Computed values

Formula & Symmetry & System & Theory & Remark & Result \\
\hline
tetragonal TaCu$_{2}$ & I4/mmm & - & hybrid DFT (HSE06) & - & DOS within ~0.2 eV of E$_{F}$ 0.701 states/eV per atom; average electron speed at the Fermi level 5.836 10⁵ m/s \\
tetragonal SrCaB$_{4}$C$_{4}$ & I422 & - & DFT (PBEsol) & - & average volume per atom 11.0 A^3/atom \\
orthorhombic As$_{2}$OS$_{2}$ & Cmc2$_{1}$ & - & DFT-LDA & doubtful: it includes the strain energy of another functional's geometry & E$_{f}$ -0.49 eV/atom \\
tetragonal Ta$_{2}$Ge$_{3}$ & I4/mmm & - & PET-OMat-S (machine-learned potential) & - & Voigt–Reuss–Hill shear modulus 65.08 GPa; VRH-averaged elastic modulus E 169.5 GPa; elastic stiffness c11 191.7 GPa; elastic stiffness c12 104.8 GPa; elastic stiffness c13 112.8 GPa; elastic stiffness c33 255.2 GPa \\
tetragonal SnSi$_{2}$ & I4$_{1}$/amd & (110) biaxial strain, ε = +1.6% & hybrid DFT (HSE06) & - & calculated min. direct gap 0.571 eV \\
tetragonal CuYTe$_{2}$ & I$\bar{4}$2d & - & hybrid DFT (HSE06) & - & E$_{f}$ -0.92 eV/atom \\
monoclinic AuAlS$_{2}$ & P2/c & - & N12 & - & v$_{t}$ (polycrystal) 2.400 km/s; Debye temperature (elastic) 304.2 K \\
AgY2ScC & P4/mmm & - & DFT (PBEsol) & without LO-TO splitting & ω$_{max}$(Γ) 444 cm⁻¹ \\
tetragonal BeMgSi$_{2}$P$_{4}$ & I$\bar{4}$ & - & mBJ & - & calculated min. direct gap 2.062 eV \\
tetragonal Cu$_{2}$NiIn & P4/mmm & - & PBEsol+SOC & - & DOS within ~0.2 eV of E$_{F}$ 0.485 states/eV per atom \\
trigonal Sn$_{2}$GeS$_{5}$Se & P3m1 & - & rVV10 & - & average volume per atom 23.1 A^3/atom \\
monoclinic NiAuBi$_{3}$ & P2$_{1}$/m & - & MACE-MPA-0 (machine-learned potential) & - & Voigt–Reuss–Hill shear modulus 14.58 GPa; VRH-averaged elastic modulus E 39.62 GPa; Poisson's ratio ν$_{H}$ in the Hill approximation 0.359; polycrystalline longitudinal elastic wave velocity v$_{l}$ 2.408 km/s; v$_{t}$ (polycrystal) 1.129 km/s; Debye temperature (elastic) 128.3 K \\
AlB3P2Sb2 & Cmm2 & at 6 GPa & DFT (r2SCAN) & - & average volume per atom 16.2 A^3/atom \\
orthorhombic Al$_{4}$PAs$_{3}$ & Pmm2 & - & hybrid DFT (HSE06) & - & electron band mass 0.30 m0 \\
AgCd2TlSe4 & I-42m & - & sX-LDA & - & average volume per atom 28.1 A^3/atom \\
hexagonal zirconium dialuminide (ZrAl$_{2}$) & P6/mmm & - & HSEsol & - & lowest optical phonon frequency at Γ (imaginary shown as negative) 151.0 cm⁻¹ \\
In7NP3As3 & R3m & - & WC & doubtful: it includes the strain energy of another functional's geometry & E$_{f}$ -0.11 eV/atom \\
trigonal ScGaAlN$_{3}$ & P3m1 & uniaxially strained by -0.5% along [1$\bar{1}$00] & hybrid DFT (HSE06) & - & calculated bandgap 2.51 eV \\
rhombohedral KLi$_{2}$As & R$\bar{3}$m & - & PET-OMAD-S+D3(BJ) (machine-learned potential) & - & average volume per atom 21.2 A^3/atom \\
monoclinic Tl$_{4}$Pt$_{2}$S$_{2}$TeSe & Cm & - & DFT (PBEsol) & - & average volume per atom 25.4 A^3/atom \\
IrCuIn4 & P4/mmm & - & PET-OMAD-S (machine-learned potential) & - & lowest optical phonon frequency at Γ (imaginary shown as negative) 79.28 cm⁻¹ \\
orthorhombic ScGaAl$_{3}$N$_{5}$ & Imm2 & - & revTPSS & - & calculated min. direct gap 2.492 eV \\
tetragonal CuHg$_{2}$AlS$_{4}$ & I$\bar{4}$2m & - & DFT (PBEsol) & doubtful: the gap is so narrow that the bands may be inverted & orientationally averaged effective hole mass (harmonic average) 0.170 m0 \\
In4Al4P3As5 & Cm & - & MACE-MPA-0 (machine-learned potential) & - & Voigt–Reuss–Hill shear modulus 29.87 GPa; VRH-averaged elastic modulus E 78.52 GPa; Poisson's ratio ν$_{H}$ in the Hill approximation 0.314; theoretical Vickers hardness (H$_{v}$, empirical model) 4.511 GPa; polycrystalline longitudinal elastic wave velocity v$_{l}$ 5.076 km/s; v$_{t}$ (polycrystal) 2.642 km/s \\
rhombohedral SrBa$_{3}$S$_{4}$ & R$\bar{3}$m & - & DFT (r2SCAN) & - & average volume per atom 31.7 A^3/atom \\
Bi2S2Te & C2/m & +1.5% uniaxial strain along [100] & rev-vdW-DF2 & without LO-TO splitting & ω$_{max}$(Γ) 229 cm⁻¹ \\
trigonal Zr$_{2}$CN$_{4}$ & P$\bar{3}$m1 & - & DFT (PBEsol) & without LO-TO splitting & ω$_{max}$(Γ) 2115 cm⁻¹ \\
Pd9AlIn2 & Immm & +2.4% biaxial strain in the (001) plane & DFT (PBEsol) & - & average volume per atom 15.4 A^3/atom \\
rhombohedral MgSc$_{2}$GeO$_{6}$ & R3 & - & r²SCAN+D3(BJ)-ATM & doubtful: it includes the strain energy of another functional's geometry & E$_{f}$ -3.10 eV/atom \\
rhombohedral Al$_{3}$B$_{2}$P$_{4}$Sb & R3m & - & DFT (PBEsol) & - & E$_{f}$ -0.07 eV/atom \\
Sr₆SeSTe₄ & C2/m, No. 12 & - & DFT (PBEsol) & - & E$_{f}$ -1.85 eV/atom \\
IrNiCu & I4mm & - & hybrid DFT (HSE06) & - & average volume per atom 12.3 A^3/atom \\